Relaxed structures from a DFT study of BH2 adsorbed on Ir(111) precovered with 3.1 acac per nm²

They can include metastable forms and reference structures, such as a clean host or a free molecule. Learned potentials proposed many of the starting structures, and made any amorphous part.

A slab (BC25H37Ir150O10), relaxed in rev-vdW-DF2 with the first 100 atoms held:
223
Lattice="13.643 0 0 -6.8215 11.8152 0 0 0 30" pbc="T T F"
Ir 1.364 0.788 6
Ir 4.093 0.788 6
Ir 6.821 0.788 6
Ir 9.55 0.788 6
Ir 12.279 0.788 6
Ir 0 3.151 6
Ir 2.729 3.151 6
Ir 5.457 3.151 6
Ir 8.186 3.151 6
Ir 10.914 3.151 6
Ir -1.364 5.514 6
Ir 1.364 5.514 6
Ir 4.093 5.514 6
Ir 6.822 5.514 6
Ir 9.55 5.514 6
Ir -2.729 7.877 6
Ir 0 7.877 6
Ir 2.729 7.877 6
Ir 5.457 7.877 6
Ir 8.186 7.877 6
Ir -4.093 10.24 6
Ir -1.364 10.24 6
Ir 1.364 10.24 6
Ir 4.093 10.24 6
Ir 6.822 10.24 6
Ir 0 0 8.228
Ir 2.729 0 8.228
Ir 5.457 0 8.228
Ir 8.186 0 8.228
Ir 10.914 0 8.228
Ir -1.364 2.363 8.228
Ir 1.364 2.363 8.228
Ir 4.093 2.363 8.228
Ir 6.822 2.363 8.228
Ir 9.55 2.363 8.228
Ir -2.729 4.726 8.228
Ir 0 4.726 8.228
Ir 2.729 4.726 8.228
Ir 5.457 4.726 8.228
Ir 8.186 4.726 8.228
Ir -4.093 7.089 8.228
Ir -1.364 7.089 8.228
Ir 1.364 7.089 8.228
Ir 4.093 7.089 8.228
Ir 6.821 7.089 8.228
Ir -5.457 9.452 8.228
Ir -2.729 9.452 8.228
Ir 0 9.452 8.228
Ir 2.729 9.452 8.228
Ir 5.457 9.452 8.228
Ir 0 1.575 10.456
Ir 2.729 1.575 10.456
Ir 5.457 1.575 10.456
Ir 8.186 1.575 10.456
Ir 10.914 1.575 10.456
Ir -1.364 3.938 10.456
Ir 1.364 3.938 10.456
Ir 4.093 3.938 10.456
Ir 6.822 3.938 10.456
Ir 9.55 3.938 10.456
Ir -2.729 6.301 10.456
Ir 0 6.301 10.456
Ir 2.729 6.301 10.456
Ir 5.457 6.301 10.456
Ir 8.186 6.301 10.456
Ir -4.093 8.665 10.456
Ir -1.364 8.665 10.456
Ir 1.364 8.665 10.456
Ir 4.093 8.665 10.456
Ir 6.821 8.665 10.456
Ir -5.457 11.027 10.456
Ir -2.729 11.027 10.456
Ir 0 11.027 10.456
Ir 2.729 11.027 10.456
Ir 5.457 11.027 10.456
Ir 1.364 0.788 12.684
Ir 4.093 0.788 12.684
Ir 6.821 0.788 12.684
Ir 9.55 0.788 12.684
Ir 12.279 0.788 12.684
Ir 0 3.151 12.684
Ir 2.729 3.151 12.684
Ir 5.457 3.151 12.684
Ir 8.186 3.151 12.684
Ir 10.914 3.151 12.684
Ir -1.364 5.514 12.684
Ir 1.364 5.514 12.684
Ir 4.093 5.514 12.684
Ir 6.822 5.514 12.684
Ir 9.55 5.514 12.684
Ir -2.729 7.877 12.684
Ir 0 7.877 12.684
Ir 2.729 7.877 12.684
Ir 5.457 7.877 12.684
Ir 8.186 7.877 12.684
Ir -4.093 10.24 12.684
Ir -1.364 10.24 12.684
Ir 1.364 10.24 12.684
Ir 4.093 10.24 12.684
Ir 6.822 10.24 12.684
Ir -0.005 0.02 14.916
Ir 2.72 0.003 14.909
Ir 5.444 0 14.889
Ir 8.188 0.025 14.893
Ir 1.347 2.375 14.925
Ir 4.091 2.397 14.912
Ir 6.83 2.381 14.908
Ir 9.55 2.363 14.929
Ir 12.272 2.354 14.929
Ir -0.008 4.734 14.926
Ir 2.719 4.723 14.926
Ir 5.459 4.739 14.944
Ir 8.193 4.719 14.905
Ir 10.92 4.713 14.919
Ir -4.089 7.111 14.9
Ir -1.354 7.097 14.897
Ir 1.356 7.092 14.921
Ir 4.087 7.085 14.898
Ir 6.807 7.085 14.886
Ir 0.001 9.445 14.901
Ir 2.733 9.436 14.892
Ir 5.43 9.445 14.886
Ir -5.458 9.468 14.904
Ir -2.736 9.466 14.922
Ir 4.097 11.806 14.882
Ir 5.44 1.561 17.044
Ir -2.744 6.3 17.047
Ir 8.213 6.333 17.044
Ir 6.817 8.673 17.033
Ir 0.014 1.556 17.131
Ir 2.748 1.594 17.064
Ir 8.164 1.557 17.121
Ir 1.358 3.923 17.122
Ir 4.101 3.933 17.139
Ir 9.579 3.954 17.104
Ir -0.005 6.322 17.101
Ir 2.731 6.297 17.091
Ir 5.539 6.329 17.097
Ir -4.085 8.649 17.128
Ir -1.366 8.673 17.124
Ir 1.387 8.675 17.089
Ir -2.694 11.049 17.102
Ir 2.68 10.974 17.083
Ir 5.492 10.966 17.118
Ir 0.013 11.059 17.052
Ir 10.892 1.568 17.169
Ir -1.355 3.936 17.187
Ir 6.842 3.927 17.156
Ir 4.107 8.601 17.219
Ir -5.461 11.029 17.153
B 4.062 11.646 18.481
H 10.656 1.78 18.735
C 3.1 6.51 19.133
O 5.446 6.862 19.082
C 4.243 7.564 19.147
O 1.23 4.133 19.249
O 1.255 8.892 19.233
O -0.296 1.501 19.274
O 7.959 1.583 19.286
C -1.153 3.752 19.303
C 7.028 3.806 19.295
O 4.014 4.249 19.251
O 9.414 4.179 19.285
O -0.291 6.493 19.269
O -4.34 8.747 19.287
C -1.142 8.74 19.278
C -5.255 10.976 19.31
O -2.865 11.305 19.267
C -4.023 11.768 19.541
C 8.246 4.607 19.563
H 2.208 6.901 19.648
C 0.141 9.399 19.573
C -1.162 7.332 19.667
H -1.983 9.296 19.701
H 3.998 11.52 19.678
C -1.103 2.331 19.776
C 7.229 2.445 19.827
H -1.994 4.245 19.804
H 6.161 4.283 19.762
C 3.585 5.28 19.82
C -5.107 9.602 19.805
H -6.12 11.471 19.762
C 0.148 4.232 19.872
H 3.487 1.921 20.083
H 8.857 6.585 20.113
H 5.009 9.33 20.12
H 7.103 6.263 20.318
C 4.233 8.57 20.284
H 3.261 9.074 20.34
C 2.726 1.192 20.396
H 1.734 1.653 20.351
C 8.111 5.838 20.406
H -0.757 11.151 20.425
H 1.048 11.163 20.375
C 0.154 10.548 20.535
H -2.485 5.899 20.616
C -2.127 6.927 20.746
H 6.965 8.526 20.745
H -2.98 7.613 20.763
H 5.553 1.804 20.959
C 11.813 1.953 21.037
H 10.777 2.326 21
C 7.793 9.19 21.045
C 6.594 2.117 21.15
H 11.815 0.866 21.173
H 4.435 8.059 21.246
C 0.256 4.584 21.335
C 3.699 5.278 21.323
H 2.93 0.889 21.443
H 0.817 5.52 21.446
H 8.294 5.55 21.462
H 7.119 1.291 21.643
H 4.726 5.597 21.572
H 0.174 10.139 21.565
H 7.378 10.05 21.585
H 3.546 4.266 21.721
H -1.606 7 21.719
H 8.455 8.609 21.705
H 6.558 3 21.804
H -0.727 4.693 21.807
H 3.007 5.988 21.792
H -1.34 2.428 21.904
H 0.818 3.79 21.855

A slab (BC25H37Ir150O10), relaxed in rev-vdW-DF2 with the first 100 atoms held:
223
Lattice="13.643 0 0 -6.8215 11.8152 0 0 0 30" pbc="T T F"
Ir 1.364 0.788 6
Ir 4.093 0.788 6
Ir 6.821 0.788 6
Ir 9.55 0.788 6
Ir 12.279 0.788 6
Ir 0 3.151 6
Ir 2.729 3.151 6
Ir 5.457 3.151 6
Ir 8.186 3.151 6
Ir 10.914 3.151 6
Ir -1.364 5.514 6
Ir 1.364 5.514 6
Ir 4.093 5.514 6
Ir 6.822 5.514 6
Ir 9.55 5.514 6
Ir -2.729 7.877 6
Ir 0 7.877 6
Ir 2.729 7.877 6
Ir 5.457 7.877 6
Ir 8.186 7.877 6
Ir -4.093 10.24 6
Ir -1.364 10.24 6
Ir 1.364 10.24 6
Ir 4.093 10.24 6
Ir 6.822 10.24 6
Ir 0 0 8.228
Ir 2.729 0 8.228
Ir 5.457 0 8.228
Ir 8.186 0 8.228
Ir 10.914 0 8.228
Ir -1.364 2.363 8.228
Ir 1.364 2.363 8.228
Ir 4.093 2.363 8.228
Ir 6.822 2.363 8.228
Ir 9.55 2.363 8.228
Ir -2.729 4.726 8.228
Ir 0 4.726 8.228
Ir 2.729 4.726 8.228
Ir 5.457 4.726 8.228
Ir 8.186 4.726 8.228
Ir -4.093 7.089 8.228
Ir -1.364 7.089 8.228
Ir 1.364 7.089 8.228
Ir 4.093 7.089 8.228
Ir 6.821 7.089 8.228
Ir -5.457 9.452 8.228
Ir -2.729 9.452 8.228
Ir 0 9.452 8.228
Ir 2.729 9.452 8.228
Ir 5.457 9.452 8.228
Ir 0 1.575 10.456
Ir 2.729 1.575 10.456
Ir 5.457 1.575 10.456
Ir 8.186 1.575 10.456
Ir 10.914 1.575 10.456
Ir -1.364 3.938 10.456
Ir 1.364 3.938 10.456
Ir 4.093 3.938 10.456
Ir 6.822 3.938 10.456
Ir 9.55 3.938 10.456
Ir -2.729 6.301 10.456
Ir 0 6.301 10.456
Ir 2.729 6.301 10.456
Ir 5.457 6.301 10.456
Ir 8.186 6.301 10.456
Ir -4.093 8.665 10.456
Ir -1.364 8.665 10.456
Ir 1.364 8.665 10.456
Ir 4.093 8.665 10.456
Ir 6.821 8.665 10.456
Ir -5.457 11.027 10.456
Ir -2.729 11.027 10.456
Ir 0 11.027 10.456
Ir 2.729 11.027 10.456
Ir 5.457 11.027 10.456
Ir 1.364 0.788 12.684
Ir 4.093 0.788 12.684
Ir 6.821 0.788 12.684
Ir 9.55 0.788 12.684
Ir 12.279 0.788 12.684
Ir 0 3.151 12.684
Ir 2.729 3.151 12.684
Ir 5.457 3.151 12.684
Ir 8.186 3.151 12.684
Ir 10.914 3.151 12.684
Ir -1.364 5.514 12.684
Ir 1.364 5.514 12.684
Ir 4.093 5.514 12.684
Ir 6.822 5.514 12.684
Ir 9.55 5.514 12.684
Ir -2.729 7.877 12.684
Ir 0 7.877 12.684
Ir 2.729 7.877 12.684
Ir 5.457 7.877 12.684
Ir 8.186 7.877 12.684
Ir -4.093 10.24 12.684
Ir -1.364 10.24 12.684
Ir 1.364 10.24 12.684
Ir 4.093 10.24 12.684
Ir 6.822 10.24 12.684
Ir 5.483 0.004 14.929
Ir 8.196 0.013 14.907
Ir 10.899 0.011 14.926
Ir 13.632 -0.001 14.9
Ir 12.267 2.328 14.873
Ir 1.35 2.358 14.88
Ir 4.11 2.37 14.899
Ir 6.819 2.377 14.923
Ir 9.554 2.361 14.888
Ir -2.725 4.745 14.931
Ir 0.002 4.715 14.877
Ir 2.732 4.729 14.929
Ir 5.452 4.728 14.898
Ir 8.175 4.728 14.874
Ir -4.099 7.108 14.88
Ir -1.379 7.081 14.948
Ir 1.375 7.078 14.917
Ir 4.091 7.089 14.945
Ir 6.805 7.123 14.932
Ir -2.721 9.441 14.9
Ir -5.463 9.471 14.934
Ir 0.009 9.458 14.943
Ir 2.733 9.459 14.941
Ir 5.438 9.459 14.935
Ir -4.098 11.813 14.881
Ir 2.743 1.586 17.026
Ir 9.508 3.966 17.045
Ir 8.209 6.295 17.018
Ir -2.718 11.046 17.041
Ir 5.47 1.572 17.108
Ir 8.213 1.641 17.119
Ir 10.934 1.612 17.094
Ir -1.337 3.897 17.102
Ir 1.374 3.893 17.073
Ir 0.014 6.269 17.133
Ir 5.494 6.325 17.084
Ir -4.076 8.659 17.12
Ir -1.36 8.666 17.103
Ir 1.363 8.654 17.099
Ir 4.081 8.681 17.135
Ir 6.828 8.702 17.139
Ir 0 11.018 17.114
Ir 5.445 11.046 17.107
Ir -5.38 11.066 17.079
Ir 0.023 1.562 17.191
Ir 4.08 3.912 17.151
Ir 6.824 3.995 17.201
Ir 2.717 6.28 17.162
Ir 2.694 11.071 17.21
Ir -2.751 6.264 17.312
B -1.223 5.289 18.603
H -0.058 6.222 18.782
C 0.222 0.544 19.12
C 6.061 4.593 19.12
O 5.8 5.96 19.056
O 0.478 11.041 19.061
C 5.88 11.328 19.134
O -5.408 11.644 19.053
C 8.5 1.252 19.181
O 5.3 1.565 19.216
O 10.813 1.835 19.194
C 4.673 3.874 19.193
O 4.188 8.37 19.249
O 1.215 8.458 19.174
O -1.496 8.78 19.234
C 1.777 11.494 19.15
C 2.645 6.524 19.289
C -3.906 8.795 19.256
O 6.765 9.061 19.26
O -3.449 6.427 19.4
C -2.571 9.385 19.544
C 1.491 7.37 19.738
H -4.677 9.458 19.66
H 5.026 11.764 19.666
H 7.594 1.489 19.754
C 9.685 1.853 19.77
C 4.761 2.55 19.791
H 4.013 4.497 19.809
H -1.358 5.137 19.791
H 2.578 5.562 19.814
C 3.78 7.336 19.833
C -4.018 7.45 19.849
C 6.314 10.084 19.823
H 1.08 2.282 20.047
H 7.985 4.777 20.065
C 0.252 1.581 20.232
H -0.687 2.149 20.261
C 7.008 4.323 20.274
H 2.603 9.837 20.287
H -1.535 11.086 20.32
H -3.346 11.239 20.307
H 7.147 3.247 20.431
C 2.441 10.912 20.393
C -2.491 10.566 20.465
H 3.407 11.394 20.595
H 7.738 7.256 20.756
C 0.788 7.067 21.033
H -0.19 7.565 21.041
H 3.135 2.285 21.134
H 9.734 3.546 21.059
C 8.792 7.285 21.085
H 0.418 1.096 21.215
C 4.238 2.326 21.181
C 9.697 2.447 21.151
H 6.599 4.763 21.206
H 0.668 5.983 21.173
C 4.267 7.107 21.239
H 5.352 7.253 21.275
C 6.251 10.073 21.325
H 1.774 11.088 21.259
H -2.541 10.186 21.506
H 4.604 1.378 21.591
H 4.016 6.1 21.596
H 9.036 6.346 21.597
H 5.215 10.262 21.647
H 10.615 2.137 21.673
H 8.813 2.166 21.737
H 6.6 9.122 21.74
H 6.867 10.897 21.721
H 4.508 3.163 21.841
H 8.912 8.143 21.763
H 1.388 7.452 21.876
H 3.794 7.845 21.912

A slab (BC25H37Ir150O10), relaxed in rev-vdW-DF2 with the first 100 atoms held:
223
Lattice="13.643 0 0 -6.8215 11.8152 0 0 0 30" pbc="T T F"
Ir 1.364 0.788 6
Ir 4.093 0.788 6
Ir 6.821 0.788 6
Ir 9.55 0.788 6
Ir 12.279 0.788 6
Ir 0 3.151 6
Ir 2.729 3.151 6
Ir 5.457 3.151 6
Ir 8.186 3.151 6
Ir 10.914 3.151 6
Ir -1.364 5.514 6
Ir 1.364 5.514 6
Ir 4.093 5.514 6
Ir 6.822 5.514 6
Ir 9.55 5.514 6
Ir -2.729 7.877 6
Ir 0 7.877 6
Ir 2.729 7.877 6
Ir 5.457 7.877 6
Ir 8.186 7.877 6
Ir -4.093 10.24 6
Ir -1.364 10.24 6
Ir 1.364 10.24 6
Ir 4.093 10.24 6
Ir 6.822 10.24 6
Ir 0 0 8.228
Ir 2.729 0 8.228
Ir 5.457 0 8.228
Ir 8.186 0 8.228
Ir 10.914 0 8.228
Ir -1.364 2.363 8.228
Ir 1.364 2.363 8.228
Ir 4.093 2.363 8.228
Ir 6.822 2.363 8.228
Ir 9.55 2.363 8.228
Ir -2.729 4.726 8.228
Ir 0 4.726 8.228
Ir 2.729 4.726 8.228
Ir 5.457 4.726 8.228
Ir 8.186 4.726 8.228
Ir -4.093 7.089 8.228
Ir -1.364 7.089 8.228
Ir 1.364 7.089 8.228
Ir 4.093 7.089 8.228
Ir 6.821 7.089 8.228
Ir -5.457 9.452 8.228
Ir -2.729 9.452 8.228
Ir 0 9.452 8.228
Ir 2.729 9.452 8.228
Ir 5.457 9.452 8.228
Ir 0 1.575 10.456
Ir 2.729 1.575 10.456
Ir 5.457 1.575 10.456
Ir 8.186 1.575 10.456
Ir 10.914 1.575 10.456
Ir -1.364 3.938 10.456
Ir 1.364 3.938 10.456
Ir 4.093 3.938 10.456
Ir 6.822 3.938 10.456
Ir 9.55 3.938 10.456
Ir -2.729 6.301 10.456
Ir 0 6.301 10.456
Ir 2.729 6.301 10.456
Ir 5.457 6.301 10.456
Ir 8.186 6.301 10.456
Ir -4.093 8.665 10.456
Ir -1.364 8.665 10.456
Ir 1.364 8.665 10.456
Ir 4.093 8.665 10.456
Ir 6.821 8.665 10.456
Ir -5.457 11.027 10.456
Ir -2.729 11.027 10.456
Ir 0 11.027 10.456
Ir 2.729 11.027 10.456
Ir 5.457 11.027 10.456
Ir 1.364 0.788 12.684
Ir 4.093 0.788 12.684
Ir 6.821 0.788 12.684
Ir 9.55 0.788 12.684
Ir 12.279 0.788 12.684
Ir 0 3.151 12.684
Ir 2.729 3.151 12.684
Ir 5.457 3.151 12.684
Ir 8.186 3.151 12.684
Ir 10.914 3.151 12.684
Ir -1.364 5.514 12.684
Ir 1.364 5.514 12.684
Ir 4.093 5.514 12.684
Ir 6.822 5.514 12.684
Ir 9.55 5.514 12.684
Ir -2.729 7.877 12.684
Ir 0 7.877 12.684
Ir 2.729 7.877 12.684
Ir 5.457 7.877 12.684
Ir 8.186 7.877 12.684
Ir -4.093 10.24 12.684
Ir -1.364 10.24 12.684
Ir 1.364 10.24 12.684
Ir 4.093 10.24 12.684
Ir 6.822 10.24 12.684
Ir 5.453 0.011 14.917
Ir 1.36 2.368 14.88
Ir 4.096 2.371 14.898
Ir 6.813 2.372 14.919
Ir 9.549 2.356 14.904
Ir 12.261 2.368 14.901
Ir 0.005 4.738 14.899
Ir 5.461 4.72 14.909
Ir 8.191 4.714 14.908
Ir 10.89 4.725 14.862
Ir 2.743 4.753 14.874
Ir -4.083 7.102 14.899
Ir -1.36 7.087 14.898
Ir 1.36 7.093 14.898
Ir 4.079 7.095 14.931
Ir 6.83 7.1 14.911
Ir -2.734 9.451 14.895
Ir -0.025 9.451 14.928
Ir 2.73 9.483 14.934
Ir 8.18 9.451 14.937
Ir -4.115 11.801 14.903
Ir 1.342 11.801 14.937
Ir 6.809 11.806 14.924
Ir 10.916 0 14.96
Ir 5.44 9.448 14.957
Ir 2.733 1.556 17.035
Ir 0.015 1.577 17.119
Ir 5.459 1.586 17.107
Ir 8.174 1.581 17.09
Ir 10.967 1.589 17.093
Ir 1.385 3.896 17.106
Ir 4.083 3.927 17.121
Ir -1.337 3.987 17.118
Ir 6.861 3.964 17.099
Ir -2.715 6.236 17.051
Ir 2.74 6.234 17.095
Ir 5.484 6.308 17.052
Ir 8.236 6.284 17.07
Ir -1.367 8.577 17.073
Ir 4.059 8.629 17.141
Ir 6.861 8.611 17.134
Ir 1.362 8.673 17.074
Ir -5.448 11.03 17.125
Ir -2.75 11.04 17.092
Ir -0.04 11.011 17.125
Ir 2.719 11.06 17.136
Ir 9.59 3.891 17.224
Ir 0.051 6.316 17.216
Ir -4.043 8.658 17.218
Ir 5.471 10.982 17.188
B 0.009 3.238 18.554
H -0.04 1.746 18.751
O -1.812 8.418 19.049
C 8.518 1.819 19.133
O 10.876 2.016 19.084
O 2.225 6.094 19.083
C 1.008 6.747 19.149
C 1.285 8.286 19.11
C -3.033 9.064 19.139
C -2.758 10.595 19.131
C 9.733 2.799 19.151
O 6.721 4.202 19.239
O 6.652 8.587 19.245
O -0.359 10.999 19.249
O 5.171 1.73 19.3
C 4.325 3.997 19.287
O 3.681 8.616 19.289
C 5.67 10.802 19.312
O 2.529 11.347 19.269
O -5.639 11.372 19.333
H 7.648 2.268 19.632
C 4.262 2.571 19.598
C 5.591 4.666 19.588
H 0.448 8.808 19.594
H -3.578 11.103 19.65
H 0.012 3.396 19.749
H 3.467 4.547 19.686
C 8.91 0.566 19.825
C 2.546 8.56 19.826
C -1.475 10.9 19.813
H 4.764 11.175 19.813
C 6.847 11.596 19.782
C 6.038 9.466 19.883
H 10.694 4.447 20.148
H -4.059 7.455 20.147
H 2.803 1.109 20.23
C 9.806 3.811 20.283
H 8.906 4.438 20.302
H -0.03 5.216 20.267
C 0.156 6.293 20.322
H -0.802 6.83 20.32
C -3.857 8.526 20.296
H 2.275 2.82 20.379
H 4.678 6.44 20.369
H 6.482 6.411 20.449
H -4.812 9.061 20.368
C 3.124 2.129 20.474
C 5.566 5.816 20.551
H 12.58 1.339 20.75
C -0.178 0.712 20.944
H 0.699 1.342 21.12
H -3.301 8.647 21.246
C 8.884 0.559 21.329
H 9.9 3.288 21.255
H 0.686 6.5 21.272
C 2.49 8.651 21.327
C -1.47 10.977 21.315
C 5.915 9.244 21.369
H 3.473 2.151 21.525
H 5.5 5.415 21.581
H 5.561 8.229 21.579
H 9.851 0.964 21.677
H 8.095 1.217 21.716
H 2.711 7.649 21.735
H 1.488 8.938 21.669
H 3.24 9.35 21.715
H -1.376 9.946 21.702
H -2.413 11.39 21.696
H 1.948 11.357 21.722
H -0.62 11.567 21.676
H 6.919 9.342 21.817
H 5.251 9.977 21.842
H 13.262 0.12 21.853

A slab (C25H35Ir150O10), relaxed in rev-vdW-DF2 with the first 100 atoms held:
220
Lattice="13.643 0 0 -6.8215 11.8152 0 0 0 30" pbc="T T F"
Ir 1.364 0.788 6
Ir 4.093 0.788 6
Ir 6.821 0.788 6
Ir 9.55 0.788 6
Ir 12.279 0.788 6
Ir 0 3.151 6
Ir 2.729 3.151 6
Ir 5.457 3.151 6
Ir 8.186 3.151 6
Ir 10.914 3.151 6
Ir -1.364 5.514 6
Ir 1.364 5.514 6
Ir 4.093 5.514 6
Ir 6.822 5.514 6
Ir 9.55 5.514 6
Ir -2.729 7.877 6
Ir 0 7.877 6
Ir 2.729 7.877 6
Ir 5.457 7.877 6
Ir 8.186 7.877 6
Ir -4.093 10.24 6
Ir -1.364 10.24 6
Ir 1.364 10.24 6
Ir 4.093 10.24 6
Ir 6.822 10.24 6
Ir 0 0 8.228
Ir 2.729 0 8.228
Ir 5.457 0 8.228
Ir 8.186 0 8.228
Ir 10.914 0 8.228
Ir -1.364 2.363 8.228
Ir 1.364 2.363 8.228
Ir 4.093 2.363 8.228
Ir 6.822 2.363 8.228
Ir 9.55 2.363 8.228
Ir -2.729 4.726 8.228
Ir 0 4.726 8.228
Ir 2.729 4.726 8.228
Ir 5.457 4.726 8.228
Ir 8.186 4.726 8.228
Ir -4.093 7.089 8.228
Ir -1.364 7.089 8.228
Ir 1.364 7.089 8.228
Ir 4.093 7.089 8.228
Ir 6.821 7.089 8.228
Ir -5.457 9.452 8.228
Ir -2.729 9.452 8.228
Ir 0 9.452 8.228
Ir 2.729 9.452 8.228
Ir 5.457 9.452 8.228
Ir 0 1.575 10.456
Ir 2.729 1.575 10.456
Ir 5.457 1.575 10.456
Ir 8.186 1.575 10.456
Ir 10.914 1.575 10.456
Ir -1.364 3.938 10.456
Ir 1.364 3.938 10.456
Ir 4.093 3.938 10.456
Ir 6.822 3.938 10.456
Ir 9.55 3.938 10.456
Ir -2.729 6.301 10.456
Ir 0 6.301 10.456
Ir 2.729 6.301 10.456
Ir 5.457 6.301 10.456
Ir 8.186 6.301 10.456
Ir -4.093 8.665 10.456
Ir -1.364 8.665 10.456
Ir 1.364 8.665 10.456
Ir 4.093 8.665 10.456
Ir 6.821 8.665 10.456
Ir -5.457 11.027 10.456
Ir -2.729 11.027 10.456
Ir 0 11.027 10.456
Ir 2.729 11.027 10.456
Ir 5.457 11.027 10.456
Ir 1.364 0.788 12.684
Ir 4.093 0.788 12.684
Ir 6.821 0.788 12.684
Ir 9.55 0.788 12.684
Ir 12.279 0.788 12.684
Ir 0 3.151 12.684
Ir 2.729 3.151 12.684
Ir 5.457 3.151 12.684
Ir 8.186 3.151 12.684
Ir 10.914 3.151 12.684
Ir -1.364 5.514 12.684
Ir 1.364 5.514 12.684
Ir 4.093 5.514 12.684
Ir 6.822 5.514 12.684
Ir 9.55 5.514 12.684
Ir -2.729 7.877 12.684
Ir 0 7.877 12.684
Ir 2.729 7.877 12.684
Ir 5.457 7.877 12.684
Ir 8.186 7.877 12.684
Ir -4.093 10.24 12.684
Ir -1.364 10.24 12.684
Ir 1.364 10.24 12.684
Ir 4.093 10.24 12.684
Ir 6.822 10.24 12.684
Ir 5.457 0.016 14.922
Ir 10.898 0.016 14.938
Ir 1.349 2.351 14.881
Ir 4.099 2.372 14.903
Ir 6.812 2.379 14.923
Ir 9.541 2.362 14.9
Ir 12.27 2.353 14.894
Ir 0.003 4.736 14.89
Ir 2.732 4.734 14.903
Ir 5.461 4.73 14.911
Ir 8.187 4.726 14.907
Ir 10.904 4.714 14.898
Ir -4.084 7.106 14.897
Ir -1.359 7.089 14.896
Ir 1.362 7.094 14.895
Ir 4.076 7.096 14.931
Ir 6.83 7.125 14.933
Ir 5.43 9.442 14.947
Ir -5.457 9.46 14.947
Ir -2.73 9.453 14.896
Ir -0.024 9.45 14.931
Ir 2.721 9.483 14.939
Ir -4.109 11.804 14.894
Ir 1.339 11.802 14.937
Ir 6.811 11.807 14.9
Ir 2.725 1.584 17.028
Ir 1.352 3.884 17.049
Ir 5.458 1.59 17.119
Ir 8.174 1.585 17.09
Ir 10.979 1.62 17.084
Ir -1.316 3.949 17.055
Ir 4.096 3.93 17.139
Ir 6.855 3.976 17.101
Ir -2.717 6.243 17.062
Ir 2.744 6.227 17.092
Ir 5.481 6.329 17.06
Ir 8.232 6.301 17.078
Ir -1.361 8.569 17.077
Ir 4.057 8.638 17.149
Ir 1.355 8.662 17.089
Ir -5.405 11.048 17.094
Ir -2.735 11.039 17.087
Ir -0.033 11.011 17.125
Ir 5.447 11.024 17.089
Ir 2.716 11.067 17.133
Ir 0.02 1.536 17.204
Ir 9.563 3.913 17.224
Ir 0.051 6.283 17.197
Ir -4.045 8.653 17.213
Ir 6.837 8.658 17.164
O -1.831 8.387 19.049
C 0.125 0.496 19.138
C 8.519 1.828 19.133
O 10.873 2.115 19.06
C 9.698 2.85 19.141
O 2.236 6.039 19.064
C 1.007 6.681 19.13
C 1.285 8.214 19.127
C -3.047 9.051 19.137
C -2.743 10.578 19.123
C 5.781 11.281 19.131
O -5.507 11.602 19.077
O -0.338 10.957 19.243
O 5.184 1.655 19.28
C 4.268 3.883 19.301
O 6.659 4.205 19.252
O 3.687 8.63 19.276
O 6.649 9.003 19.273
O 2.563 11.366 19.259
C 5.504 4.662 19.54
H 7.641 2.257 19.639
H 0.456 8.736 19.627
H -3.554 11.119 19.632
H 4.903 11.718 19.63
H 3.398 4.395 19.725
C 8.941 0.58 19.821
C 4.378 2.498 19.765
C 2.567 8.5 19.827
C 6.19 10.029 19.826
C -1.447 10.821 19.811
H 0.896 2.271 20.091
H 10.605 4.529 20.137
H 0.007 5.051 20.119
H -4.099 7.457 20.137
H 4.456 6.408 20.24
H 6.252 6.58 20.174
C 0.107 1.524 20.255
H -0.865 2.036 20.277
C 9.743 3.86 20.275
H 8.82 4.455 20.3
C 0.143 6.134 20.254
H -0.838 6.628 20.258
C -3.885 8.525 20.287
C 5.416 5.899 20.39
H -4.833 9.071 20.355
H 2.982 1.176 20.709
C 3.579 2.066 20.965
H 0.285 1.032 21.232
H 9.862 3.34 21.246
H 0.636 6.302 21.232
H -3.333 8.637 21.241
C 8.938 0.571 21.325
H 2.913 2.86 21.322
C 2.55 8.547 21.329
C 6.137 10.001 21.329
C -1.412 10.775 21.314
H 5.479 5.582 21.45
H -1.203 9.73 21.605
H 8.093 1.147 21.724
H 9.864 1.071 21.66
H 2.519 7.507 21.698
H 1.642 9.046 21.696
H 3.45 9.032 21.724
H 6.144 8.97 21.704
H 7.038 10.518 21.704
H 5.264 10.553 21.705
H -0.606 11.41 21.705
H 2.112 11.361 21.716
H 4.276 1.788 21.773
H -2.375 11.059 21.755
